First-principles data

At the HSE06 hybrid DFT level, Ni₃Ge in Pmmn (remark: doubtful: it includes the strain energy of another functional's geometry) shows a formation energy of -0.22 eV atom⁻¹. In experiments on Ni3Ge (Pm-3m), the formation enthalpy is -117 kJ/mol, or -0.303 eV/atom.
According to PET-OMat-S+D3(BJ) (machine-learned potential), ordered In₀.₄Ga₀.₆As₀.₈Sb₀.₂ in Imm2 has a formation energy of -0.19 eV atom⁻¹.
According to GGA-PBEsol, CoScBN in P4/nmm has a formation energy of -1.20 eV atom⁻¹.
According to SevenNet-0 (machine-learned potential), ordered Fe₂Se₀.₅S₂.₅ in C2 (remark: doubtful: it relaxed to a cell whose proportions differ from the given one's by over 8%) has a formation energy of -0.40 eV atom⁻¹.
According to r2SCAN meta-GGA, Cd₂OTe in I4̄2d has a formation energy of -0.79 eV atom⁻¹.
At the PET-OMat-S (machine-learned potential) level, Al₄Ni₂HfY in Amm2 shows a formation energy of -0.60 eV atom⁻¹.
At the GGA-PBEsol level, Ga₂Cs₂As₂O in C2/m shows a formation energy of -0.86 eV atom⁻¹.
According to r²SCAN+SOC, WAl in P4/nmm has a formation energy of -0.10 eV atom⁻¹.